DFT results

Task: estimate the r2SCAN meta-GGA result for orthorhombic Ta₂W₆CoAl (space group Cmmm, No. 65).
Answer: compression modulus 252 GPa

Q: What does r2SCAN meta-GGA give for orthorhombic CaSc₄InN₃ (space group Cmcm, No. 63)?
A: The compression modulus is 91 GPa.

Q: What does r²SCAN+rVV10 give for B3AsO6 (space group P213)?
A: The compression modulus is 5 GPa.

Task: estimate the r2SCAN meta-GGA result for trigonal Zn₈I₂O₁₅ (space group P3̄1m, No. 162).
Answer: compression modulus 149 GPa

Q: What does r2SCAN meta-GGA give for orthorhombic Zr₂Al₅Ge (space group Cmmm, No. 65)?
A: The compression modulus is 113 GPa.

Task: estimate the r2SCAN meta-GGA result for orthorhombic TlScHfSe₄ (space group Pnma, No. 62).
Answer: compression modulus 50 GPa

Q: What does r2SCAN meta-GGA give for trigonal Li₇YZr₂N₆ (space group P3̄1m, No. 162)?
A: The compression modulus is 132 GPa.

Task: estimate the r²SCAN+rVV10 result for rhombohedral Bi₂MgO₄ (space group R3̄m, No. 166).
Answer: compression modulus 64 GPa

Task: estimate the r2SCAN meta-GGA result for FeCo3Al2 (space group P-3m1).
Answer: compression modulus 192 GPa

Task: estimate the r²SCAN+rVV10 result for orthorhombic Sr₅Ge₂Te₂ (space group Cmce, No. 64).
Answer: compression modulus 38 GPa

Task: estimate the r²SCAN+rVV10 result for monoclinic LiGeSi₂As₃ (space group C2/m, No. 12).
Answer: compression modulus 33 GPa

Q: What does r2SCAN meta-GGA give for monoclinic Fe₃CoAs₈ (space group P2/m, No. 10)?
A: The compression modulus is 131 GPa.